First-principles data

Al2InSr6 in Immm, No. 71
functional: r²SCAN
plasma frequency: 1.56 eV
rms Fermi velocity: 2.42 ×10⁵ m/s
resistivity times mean free path: 54.8 ×10⁻¹⁶ Ω m²
lowest plasma frequency: 1.19 eV
highest plasma frequency: 1.84 eV
resistivity times mean free path along best axis: 45.8 ×10⁻¹⁶ Ω m²